DFT results

formula; space group; system; theory; density of states within about 0.4 eV of the Fermi level [states/eV per atom]
Al2 Ga1 Pt4 Y1; R-3m; neutral Ga monovacancy (VGa), supercell of 32 atoms; HSE06; 0.284